{"compound": "tetragonal NdMgSi2", "space_group": "I41/amd, No. 141", "method": "r²SCAN", "mean interband ε2 from 800 to 2500 nm": 31}
{"compound": "orthorhombic Sr3Pt2Al9", "space_group": "Immm, No. 71", "method": "r²SCAN", "unscreened plasma energy of free electrons [eV]": 3.65, "least unscreened plasma energy over polarisations [eV]": 2.55, "lowest plasmon [eV]": 13.71, "plasmonic quality −ε1/ε2 at 633 nm": 0.03, "sunlight absorbed by an opaque piece [%]": 41, "daylight through a 10 nm film [%]": 26}
{"compound": "cubic MgZrAg2", "space_group": "Fm-3m, No. 225", "method": "r²SCAN", "absorption of a small sphere in water (400 to 700 nm) [μm²/μm³]": 25, "absorption of a small sphere in water (700 to 1350 nm) [μm²/μm³]": 7.1}
{"compound": "monoclinic TmPaS4", "space_group": "P2/m, No. 10", "method": "r²SCAN+rVV10 shifted to the HSE06 gap", "refractive index at 589 nm (nearly perpendicular to the ab plane)": 2.41, "refractive index at 589 nm (along b)": 2.72, "refractive index at 589 nm (at 8° from a)": 2.76}
{"compound": "orthorhombic CrCmO3", "space_group": "Pnma, No. 62", "method": "r²SCAN+U", "field gradient Vzz (Cr) [×10²¹ V/m²]": 0.38, "field gradient's asymmetry (Cr)": 0.89, "quadrupole coupling size (Cr) [MHz]": 1.39, "highest NQR line (Cr) [MHz]": 0.779}
{"compound": "cubic Cu3Al", "space_group": "Pm-3n, No. 223", "method": "r²SCAN", "interband ε2 (3 eV)": 14, "interband ε2 (5 eV)": 6.9}
{"compound": "VF5", "space_group": "P212121", "method": "r²SCAN+rVV10", "field gradient Vzz (V) [×10²¹ V/m²]": -8.20, "field gradient's asymmetry (V)": 0.29, "quadrupole coupling size (V) [MHz]": 10.3, "highest NQR line (V) [MHz]": 2.19}
{"compound": "cubic Ta6Cu8Be15", "space_group": "Fm-3m, No. 225", "method": "r²SCAN", "states at Fermi level with spin-orbit coupling [per eV per atom]": 0.18, "cohesive energy with spin-orbit coupling [eV/atom]": 4.83}